Computed values

With HSE06 on r²SCAN geometries, we obtain for the I_2 stacking fault on (0001) in AlN [No. 186] a fault-induced potential step ΔV (electron potential energy), crossing towards the cation face of -0.574 eV.
With B2GP-PLYP-D3(BJ)//ωB97X-D3(BJ), we obtain for electron-impact ion-pair formation from gas-phase Hf(SiH3)4 yielding rearranged Hf(SiH3)3⁺ and the SiH3⁻ anion (remark: not checked against measurements) a thermochemical threshold at 0 K of 7.96 eV.
Calculations on the C_O–C_O complex in alpha-quartz SiO2 [No. 154] (charge -1, C1 symmetry, atom: one of the defect's two C, with 1 C and 2 Si as neighbours) with r2SCAN yield an on-site force constant along the stiffest axis (all other atoms fixed) of 40.6 eV/Å², an intermediate principal value of the onsite force-constant tensor Φ_ii (all other atoms clamped) of 31.5 eV/Å² and a lowest eigenvalue of the single-atom Hessian (all other atoms frozen) of 7.66 eV/Å².
Calculations on an ordered monolayer of the thiol C4H10S (R-SH → RS* + ½ H2, R = butyl) on clean TiN(100) surface (3.74 molecules per nm², 1 per cell) with rev-vdW-DF2 (remark: this kind of calculation missed its lab check; such changes were mostly too negative) yield a work-function modification Δϕ due to the coating of 0.86 eV.
Calculations on the F_C–v_Si complex in 4H-SiC (4H polytype, charge -2, spin 1/2, on the hexagonal site of Si and the quasi-cubic site of C, about C1 symmetry, nucleus: C with 3 Si at 1.79 to 1.80 Å, 3.38 Å from the atom with the most spin) with r²SCAN on HSE06 geometries (remark: in a test radical the isotropic part was over 25% off the all-electron value) yield a ¹³C Fermi contact term a of 24.4 MHz and a ¹³C anisotropic hyperfine parameter b (A∥ = a + 2b) of 5.39 MHz.
Calculations on wurtzite AlN alloyed with Mg and Hf at 8.33% and 8.33% of the cation sites, respectively ((0001) film at 0% biaxial strain, one quasi-random Al40Mg4Hf4N48 cell) with r²SCAN+rVV10 yield an ECN(N) of 3.9 and an average length of bonds to N of 1.914 angstrom.
With ωB97M(2)//PBE0-D3(BJ), we obtain for the gas-phase reaction [Li(NMe2)]2 → 2 Li(NMe2) (remark: not checked against measurements) a ΔH_diss(298 K) of 230.4 kJ/mol.
With r²SCAN + transition-state theory with a kT/h prefactor, we obtain for an O vacancy near the interface of Al2O3 on Ga-terminated GaAs(001) (2.5 Å into the amorphous Al2O3 from interface 1, the upper cation-terminated (001) face of GaAs against Al2O3, total charge +1, reaction: H in the O vacancy → the vacancy + H on a nearby anion) (remark: one path at one site in one model; may include a change elsewhere in the stack; not checked against measurements) a log10 k_f (k_f in s⁻¹, ZPE-corrected) at 125 °C of -11.3 and a log10 k_f (k_f in s⁻¹, ZPE-corrected) at 400 °C of -1.2.
With vdW-DF2, we obtain for H2O on clean Ti(0001) (coverage 0.84 per nm², reacted: split into O (on Ti) and 2 × H (on Ti), 2 O-H bonds opened) (remark: the same calculation in r2SCAN+rVV10 missed its lab check; other products may be lower) a reactive adsorption energy E_ads vs. gas-phase adsorbate (more negative = stronger binding) of -5.72 eV.
With r²SCAN+rVV10, we obtain for MeOH adsorbed on Ge(100)-(2×1), with one H on each dimer atom (coverage 0.78 per nm², intact) a shortest non-bonded adsorbate O to surface Ge distance of 3.24 angstrom, a largest C-H bond length change, adsorbed minus free molecule of -0.007 angstrom, a largest C-O bond length change, adsorbed minus free molecule of 0.004 angstrom and a largest O-H bond length change, adsorbed minus free molecule of 0.003 angstrom.
Calculations on the second transition state in the aqueous cleavage of the Hf-O bond of HfF3-OSi(OH)3 (a cluster model of a silicate of Hf) by H3PO4 (3 further explicit waters, etchant at 1 mol/L, a path on which the metal first binds the new group; at this point: H transfer) with B3LYP-D4/C-PCM yield a Hf–O distance to the leaving group of 2.026 angstrom and a magnitude of the imaginary vibrational frequency of 598 cm⁻¹.
Calculations on an O atom (neighbours Ga at 1.96 Å (which has 3 O), In at 2.15 Å (5 O), In at 2.29 Å (6 O), In at 2.33 Å (6 O); 3.37 Å from the defect) at an O vacancy holding one H (charge 0; as H on metal; the missing O was bonded to 2 Ga and 1 Zn; nearest metals Ga at 1.8 Å, Ga at 2.0 Å, Zn at 2.3 Å, In at 3.4 Å and In at 3.9 Å) in low-density amorphous structure of InGaZnO4 at 5.24 grams per cubic centimetre with HSE06 on r²SCAN geometries (remark: a learned potential made the glass; it may ionize in a larger cell; this form is never the stable one in HSE06) yield a l = 0 component of the spin population in the atom's PAW augmentation sphere of 0.010 electrons and a p-orbital spin population in the atom's PAW sphere of 0.059 electrons.
Calculations on one potassium atom on an unsupported 1T-PtS2 monolayer with two sulfur vacancies, one on each side, at the closest possible distance with r²SCAN+rVV10 (remark: not checked against measurements; the empty opening is metastable) yield a trans-sheet penetration energy barrier measured from the as-landed position of 3.74 eV.
Calculations on Si(CH3)3(OC(CH3)(CHC(CH3)(O)))* → acac* + Si(CH3)3* on Ir(111) (acac: acetylacetonate) with RPBE//rev-vdW-DF2 yield a saddle-point energy with respect to the gaseous reactant of 1.66 eV.
Calculations on interstitial Ti in ScAl7N8 [Cm] (an ordered alloy) with DD-RSH-CAM yield a shortest Ti–N separation, defect charge +4 of 1.83 angstrom, a shortest Ti–N separation, defect charge +3 of 1.90 angstrom, a shortest Ti–N separation, defect charge +2 of 2.10 angstrom, a shortest Ti–N separation, defect charge +1 of 2.21 angstrom, a shortest Ti–N separation, defect charge 0 of 2.18 angstrom and a shortest Ti–N separation, defect charge -3 of 2.00 angstrom.
With ωB97M-V//ωB97X-D3(BJ), we obtain for the dissociation of TaF2(OH)⁻ into TaF(OH) and F⁻ in the gas phase (remark: not checked against measurements; a ground state's spin is unsure) a ΔE of dissociation at 0 K of 3.86 eV.
Calculations on the Ti_Hf–N_i complex in monoclinic HfO2 [No. 14] (charge +3, C1 symmetry, local vibrational mode: the highest of 2) with HSE06 at r²SCAN's lattice (remark: its lab check passed, but had no case like this; the structure may be metastable in r2SCAN) yield a harmonic frequency calculated in the 96-atom host supercell of 1061 cm⁻¹.
With r2SCAN, we obtain for interstitial H in amorphous In-Ga-Zn oxide (In:Ga:Zn = 2:1:1) (charge -1, with H bonded to In at 1.83 Å, In at 1.91 Å, and 2.45 Å from the nearest O) (remark: a learned potential made the glass; this method's wavenumbers just missed their lab check) a highest harmonic wavenumber of H of 1602 cm⁻¹ and a net atomic charge of H from Bader analysis of -0.43 e.
Calculations on the Hf vacancy on the Hf/Si-terminated (001) surface of FeB-type HfSi (ideal cut, lowest-energy termination) with PBEsol + transition-state theory with r²SCAN vibrations (remark: the same calculation in r2SCAN missed its lab check on pure metals' adatoms; this ideal face wouldn't be stable in equilibrium) yield a log10 of the defect diffusivity along [010] in cm²/s at 300 °C of -17.1, a decimal logarithm of the thickness-weighted surface mass diffusivity δD in cm³/s at 100 °C, [010] direction, in the stoichiometric crystal of -42.3, a decimal logarithm of the thickness-weighted surface mass diffusivity δD in cm³/s at 300 °C, [010] direction, in the stoichiometric crystal of -30.8 and a decimal logarithm of the thickness-weighted surface mass diffusivity δD in cm³/s at 400 °C, [010] direction, in the stoichiometric crystal of -27.6.
With PBEsol, we obtain for titanium-doped Hf0.5Zr0.5O2, antipolar orthorhombic phase (Pbca), dopant concentration 9.38% of cation sites (stress-free, one quasi-random Zr15Hf14Ti3O64 cell) (remark: not checked against measurements) a smallest of the three pseudocubic lattice parameters of 4.977 angstrom, a median of the three pseudocubic lattice parameters of 5.037 angstrom and a maximum pseudocubic lattice parameter of 5.208 angstrom.
Calculations on an O atom (bonded to 1 Ga at 1.78 Å and 2 Zn at 1.95 to 1.96 Å; 4.0 Å from the defect's centre; 1.3 Å into the amorphous InGaZnO4 from the interface) at an O vacancy with added N (charge +2; spin moment 1 μB; 2.6 Å into the amorphous InGaZnO4 from the interface) in a stack of a-Al2O3 on a-InGaZnO4 with PBEsol ΔSCF on HSE06 geometries (remark: atoms' shifts narrowly missed their lab check; one small model of the interface; the mean of any spin-split line; includes a wider rearrangement of the stack; atoms move off their sites) yield an O 1s binding energy shift relative to the average inside the defect-free amorphous InGaZnO4 of 0.71 eV.
With rev-vdW-DF2 on r²SCAN+rVV10 geometries, we obtain for one HF molecule in a-C:H network whose H atomic fraction is 36% (represented by C96H54) (at one cell's bottleneck, in a ring of 27 C atoms, centred 1.53 Å from the nearest atom of the undisturbed glass, closest contact H to H 1.69 Å) (remark: not checked against measurements; the glass is a bond-switching model) an E_a for permeation (highest transition state on the easiest route through the glass vs. the free gas) of 0.77 eV and a diffusion activation energy E_D (maximum along the most favourable pathway through the glass, measured from the most stable site) of 1.16 eV.
Calculations on NiSi2 (fluorite, C1), Σ11 (113)[1-10] symmetric tilt GB, Cu on Si site (one solute atom per 0.72 nm²) with r2SCAN (remark: not checked against measurements) yield a Rice-Wang embrittlement energy per solute atom, signed negative for embrittlers and positive for cohesion enhancers, solute at its lowest-energy site on either fracture surface of 0.69 eV, a solute-induced change in work of separation, with the solute at its most stable site on either fracture surface of 0.15 J/m2 and an energy to transfer the solute from a substitutional site in bulk NiSi2 to its most stable site on either fracture surface of 1.01 eV.
With one-shot HSE06 on r²SCAN+rVV10 orbitals and geometries, we obtain for a Pbcn Hf0.5Zr0.5O2 (001) slab in vacuum (2 cation layers) (indexed on a 5.0 × 5.7 × 5.2 Å cell, Hf and Zr in alternate planes, bare) (remark: not checked against measurements; the film left that phase as it relaxed, and what it became depends on the search; the k-mesh can miss a band edge) an IP (average of both sides) of 7.86 eV, an electron affinity averaged over both surfaces of 1.96 eV and a calculated bandgap energy (counting any surface states) of 5.89 eV.